GFN1-xTB (tight binding) gives zinc-blende Si0.5Ge0.5 ((110) plane strained biaxially by +2%) a theoretical band gap of 0.27 eV. Experimentally, Si0.5Ge0.5 (alloy, amorphous) has an optical gap of 1.45 eV (film, hydrogenated a-Si,Ge:H, about 50 at.% Ge, glow discharge, Tauc plot).
hybrid DFT (HSE06) predicts that ZnTe (zinc telluride) (space group P6422) ((11-20) plane strained biaxially by -1.2%) has a theoretical band gap of 1.27 eV. When unstrained ZnTe (sphalerite, F-43m) is measured, the band gap is 2.2 eV.
hybrid DFT (HSE06) predicts that Bi3SbO8 (space group P-1) has a theoretical band gap of 2.86 eV.
hybrid DFT (HSE06) gives Hf3AgGa2 intermetallic (space group P4/mmm) a theoretical band gap of 0.00 eV.
PBEsol+DMFT gives LaGdLu2Co4Si4 (space group Imm2) (remark: 4f levels left out) a theoretical band gap of 0.00 eV.
HISS gives CaPtCN (space group P4/nmm) a theoretical band gap of 0.00 eV.
LDA (VWN) predicts that infinite-layer SrCuO2 (space group P4/mmm) (+1.6% biaxial strain parallel to (001), zero out-of-plane strain) has a theoretical band gap of 0.00 eV. Measurements on unstrained SrCuO2 (phase not stated) find an optical gap of 1.8 eV (charge-transfer gap).
hybrid DFT (HSE06) predicts that CsClF6 (space group R-3m) (uniaxial strain ε = +2% along [11-20]) has a theoretical band gap of 4.64 eV.